crystal	system	functional	remark	valence band maximum below the vacuum level [eV]
WMoSe3Te	two-dimensional crystal	RPBE	doubtful	5.15
Pb2SSe	two-dimensional crystal	DFT-PBEsol	doubtful	4.30
BiSbBr6	two-dimensional crystal	DFT-r2SCAN	-	6.94
As2Te3	two-dimensional crystal	DFT-PBEsol	-	4.49
MnCl2	two-dimensional crystal	DFT-r2SCAN	-	6.80
MoSe2	two-dimensional crystal, -0.5% in-plane biaxial strain	DFT-PBE	-	5.30
HfPtSSe3	two-dimensional crystal	DFT-PBE	doubtful	5.35
Ga4Te2SeS	two-dimensional crystal, uniaxial strain of -1% parallel to the shortest primitive vector	DFT-PBE	doubtful	5.43
ZrSe2	two-dimensional crystal	RPBE	-	5.62
HfZrO4	two-dimensional crystal	PW91	-	8.19
MoS2	two-dimensional crystal	DFT-PBEsol	-	5.96
HfZrSn2Se8	two-dimensional crystal	WC	-	5.98
CdGeI4	sheet	DFT-PBEsol	-	5.84
GeSe	two-dimensional crystal, -3% in-plane biaxial strain	DFT-HSE06	doubtful: the k-points may have missed a band edge, or a crossing of bands	3.89
WSSe	sheet	DFT-r2SCAN	doubtful	5.29
Sb2Se3	two-dimensional crystal	DFT-PBE	-	5.22
HfZrSe6	two-dimensional crystal	DFT-PBEsol	doubtful	5.16
PbSn3O4	two-dimensional crystal	DFT-PBEsol	doubtful	4.68
ZrS2	sheet, on the lattice of ZrSe2	HSE06@PBE	-	7.41
MoSeTe	two-dimensional crystal, +0.5% in-plane biaxial strain	DFT-HSE06	doubtful	5.94
SnSe	two-dimensional crystal, +0.75% in-plane biaxial strain	PW91	-	4.53
Sb2Te3	two-dimensional crystal, +0.5% in-plane biaxial strain	PBE+D3(BJ)	-	4.94
HfSeTe	two-dimensional crystal, +2.4% in-plane biaxial strain	DFT-PBE	-	4.91
AsSbSe3	sheet	MS2	doubtful	5.33
MoWS2Te2	two-dimensional crystal	DFT-PBEsol	doubtful	4.48
SnSb2Te4	sheet	DFT-PBEsol	-	4.87
Al4Se3S	sheet	DFT-PBEsol	-	5.95
SnHfS4	two-dimensional crystal	DFT-PBEsol	-	6.50
HfPtS2Se2	two-dimensional crystal	HSE03	-	5.85
HfZrS4	sheet, -1% biaxial strain in its plane	DFT (LDA)	-	6.40
PbO	two-dimensional crystal, +1.5% in-plane biaxial strain	DFT (LDA)	-	5.01
AlBAs2	two-dimensional crystal, in the AlBP2 lattice	DFT-r2SCAN	-	5.07